| Formula | Space group | System | Functional | Remark | ΔE_sub [eV] |
|---|---|---|---|---|---|
| β-ZnP2 | P21/c | Bi substituting for P (site 1 of 4), 1 in 32 | DFT (LDA) | doubtful: it includes the strain energy of another functional's geometry | 1.9 |
| SbBO₃ | - | zinc at the antimony position in a sheet, 1 in every 6 substituted | r2SCAN+D3(BJ) | - | 1.7 |
| intermetallic La₂Rh₂In | P4/mbm, #127 | yttrium at the lanthanum position, 1 in every 12 substituted | hybrid DFT (HSE06) | - | -0.1 |
| intermetallic W₃Rh₅ | Amm2, #38 | rhenium at the tungsten position (site 1 of 3), 1 in every 12 substituted | r2SCAN+SOC | doubtful: it includes the strain energy of another functional's geometry | 0.2 |
| chalcopyrite silver gallium telluride | - | beryllium at the silver position, 1 in every 8 substituted | MACE-MPA-0 (machine-learned potential) | - | 0.4 |
| D03 triiron silicide | - | gold at the silicon position, 1 in every 8 substituted | PET-OMat-S (machine-learned potential) | - | 2.7 |
| yttrium germanide (YGe) | Pnma, #62 | indium at the germanium position, 1 in every 16 substituted | DFT (r2SCAN) | - | 0.8 |
| A15 Nb₃Pt | Pm3̄n, #223 | yttrium at the platinum position, 1 in every 8 substituted | hybrid DFT (HSE06) | - | 4.2 |
| Ni₃C (nickel carbide) | R3̄c, #167 | sulfur at the carbon position, 1 in every 8 substituted | N12 | - | 0.1 |
| cesium potassium zinc antimonide (Cs₂K₂ZnSb₂) | R3̄m, #166 | arsenic at the antimony position, 1 in every 8 substituted | r2SCAN+rVV10 | - | 0.0 |
| MgBi4O8 | P-1 | N substituting for O (next to 3 Bi), 1 in 16 | SevenNet-l3i5 (machine-learned potential) | - | 4.1 |
| Ga₃Al₃PAs₅ | P1, #1 | silicon at the arsenic position (site 2 of 5), 1 in every 10 substituted | hybrid DFT (HSE06) | doubtful: it includes the strain energy of another functional's geometry | 2.4 |
| silver lead tin chloride (Ag₂PbSnCl₆) | R3, #146 | tellurium at the chlorine position (site 1 of 2), 1 in every 24 substituted | hybrid DFT (HSE06) | doubtful: it includes the strain energy of another functional's geometry | 2.1 |
| NiTa₂O₆ (nickel tantalate) | P4₂/mnm, #136 | phosphorus at the nickel position, 1 in every 4 substituted | DFT (r2SCAN) | - | 1.9 |
| intermetallic BaSc₂Pt₂ | I4/mmm, #139 | zirconium at the scandium position, 1 in every 10 substituted | DFT (r2SCAN) | - | 0.6 |
| SrCuO2 | Cmcm | Mn substituting for Cu, 1 in 8 | r2SCAN+rVV10 | doubtful: it includes the strain energy of another functional's geometry | -2.5 |
| intermetallic Sc₄CoNi₃ | P4/mmm, #123 | aluminum at the nickel position (site 2 of 2), 1 in every 12 substituted | MS-B86bl | doubtful: it includes the strain energy of another functional's geometry | 0.3 |
| In2Ga3P4Sb | Cm | C substituting for P (site 4 of 4), 1 in 12 | PET-OMat-S (machine-learned potential) | - | 2.9 |
| rubidium scandium thallium iodide (RbScTl₂I₆) | R3, #146 | magnesium at the thallium position (site 1 of 2), 1 in every 6 substituted | MS0 | doubtful: it includes the strain energy of another functional's geometry | 0.3 |
| AuSe6Br2 | P-1 | Cl substituting for Br, 1 in 6 | HSE06+D3(BJ) | doubtful: it includes the strain energy of another functional's geometry | 0.0 |
| chalcopyrite copper indium telluride | - | molybdenum at the indium position, 1 in every 8 substituted | DFT (r2SCAN) | - | 2.7 |
| La₂Zr₂O₇ (lanthanum zirconate) | Fd3̄m, #227 | scandium at the lanthanum position, 1 in every 8 substituted | hybrid DFT (HSE06) | - | 0.5 |
| HgGeF₆ | R3̄, #148 | silver at the mercury position, 1 in every 4 substituted | DFT-PBEsol | - | 1.4 |
| HfZn3Ga3 | R-3m | Pb substituting for Ga, 1 in 12 | r2SCAN+SOC | doubtful: it includes the strain energy of another functional's geometry | 1.0 |
| β-strontium orthosilicate | - | rhodium at the strontium position (17-fold site), 1 in every 8 substituted | DFT-PBEsol | - | 8.5 |
| calcium nickel phosphide (Ca₂Ni₁₂P₇) | P6̄, #174 | sulfur at the phosphorus position (9-fold site), 1 in every 14 substituted | DFT-PBEsol | - | 0.4 |
| intermetallic SrAg₂GaSn | I4mm, #107 | copper at the silver position, 1 in every 10 substituted | r2SCAN+rVV10 | doubtful: it includes the strain energy of another functional's geometry | 0.1 |
| Cu₂B₂SSe₃ | C2, #5 | tellurium at the sulfur position, 1 in every 4 substituted | DFT (LDA) | doubtful: it includes the strain energy of another functional's geometry | 1.7 |
| intermetallic AgCu₃Al₁₂ | Fmmm, #69 | lithium at the copper position (next to 4 Ag and 8 Al), 1 in every 6 substituted | DFT (LDA) | doubtful: it includes the strain energy of another functional's geometry | -0.2 |
| intermetallic TiAu₃Zn₂ | P4/mmm, #123 | copper at the zinc position, 1 in every 8 substituted | hybrid DFT (HSE06) | doubtful: it includes the strain energy of another functional's geometry | 0.3 |
| Ca4Ir | Pm-3m | Au substituting for Ir, 1 in 8 | PET-OMat-S (machine-learned potential) | - | -1.1 |
| AgAlTe₂ (silver aluminum telluride) | I4̄2d, #122 | gallium at the silver position, 1 in every 8 substituted | hybrid DFT (HSE06) | - | 1.3 |